Calculated properties

* threefold-coordinated oxygen vacancy adjacent to Sn and La in polar HfO2 at Δμ(O) = −2 eV: VASP (PBEsol, Makov-Payne) (remark: Fermi level 2 eV below the conduction edge) ΔE_form 2.09 eV